First-principles data

MnCoGa (No. 107) by DFT (r2SCAN) → formation enthalpy -0.3 eV per atom
In₀.₁₂₅Al₀.₅₆₂₅Ga₀.₃₁₂₅N/GaN, coherently strained to (10−10)-oriented ZnO by HSE06 + spin-orbit coupling → conduction-band edge of GaN above that of In₀.₁₂₅Al₀.₅₆₂₅Ga₀.₃₁₂₅N -0.201 eV, computed E_g(In₀.₁₂₅Al₀.₅₆₂₅Ga₀.₃₁₂₅N) 3.56 eV, computed E_g(GaN) 3.05 eV
palmierite-type Sr₃V₂O₈ (01-12) on a cubic Si (100) substrate, coincidence cell 2 by r2SCAN+rVV10 → interfacial work of separation 0.989 J m-2, closest atomic contact across the interface 1.70 Å, interface dipole Δ -2.05 eV
P63/mmc C(0001) on F-43m BeS(110) by r2SCAN+rVV10 (remark: this method failed a lab check: work of separation) → interfacial work of separation 0.264 J m-2
CrB-type TaB (001)/cubic CaO (100) Schottky contact by r2SCAN+rVV10 with HSE06 band edges (remark: this method failed a lab check: a barrier's change between two metals on one substrate) → n-type Schottky barrier 1.09 eV, p-type Schottky barrier 4.22 eV
GeI2 on GaTe by r2SCAN+rVV10 → interlayer binding energy 10.8 meV Å⁻², interlayer distance 3.80 Å, interface dipole Δ -0.0328 eV
interface between Yb₃Ge₅ and InGaP₂ (110) by r2SCAN with HSE06 band edges (remark: this method failed a lab check: a barrier's change between two contacts on one III–V crystal; this method failed a lab check: a barrier's change between two nitrides or other such compounds on Si or Ge) → n-type Schottky barrier 0.818 eV, p-type Schottky barrier 0.915 eV
orthorhombic HfSi₂ (021) on a cubic PbS (111) substrate, coincidence cell 2 by r2SCAN+rVV10 (remark: this method failed a lab check: work of separation) → interfacial work of separation 0.442 J m-2
tetragonal Ba₄Sb₂O (001) on an orthorhombic Ge₂ON₂ (110) substrate by r2SCAN+rVV10 → interfacial work of separation 2.39 J m-2, closest atomic contact across the interface 2.56 Å, interface dipole Δ -0.885 eV
hexagonal MoTe₂ (0001) with a hexagonal ZnO (10-10) overlayer by r2SCAN+rVV10 with HSE06 band edges → valence-band edge of ZnO above that of MoTe₂ -1.60 eV, conduction-band edge of ZnO above that of MoTe₂ -0.282 eV
I-42d CuInS2(101) on P63/mmc AgAlO2(10-10) by r2SCAN+rVV10 → interfacial work of separation 0.713 J m-2, closest atomic contact across the interface 2.17 Å, interface dipole Δ 0.993 eV
V₆Ga₂H (No. 115) by DFT (r2SCAN) → computed band gap E_g 0.0 eV
MoTe₂/PtTe₂ van der Waals heterostructure by r2SCAN+rVV10 with HSE06 band edges (remark: this method failed a lab check: barrier for holes) → valence-band edge of PtTe₂ above that of MoTe₂ 0.606 eV
antiferroelectric PbZrO₃ (100) on an orthorhombic In₄Se₃ (010) substrate by r2SCAN+rVV10 → interfacial work of separation 0.610 J m-2, closest atomic contact across the interface 2.16 Å, interface dipole Δ -1.97 eV
rhombohedral GeSb₂Te₄ (0001) on a trigonal BaZnO₂ (0001) substrate by r2SCAN+rVV10 → interfacial work of separation 0.585 J m-2, closest atomic contact across the interface 2.02 Å, interface dipole Δ 0.791 eV
Fm-3m Au(100) on P21/c ZrO2(110) by r2SCAN+rVV10 → closest atomic contact across the interface 2.37 Å, interface dipole Δ 0.943 eV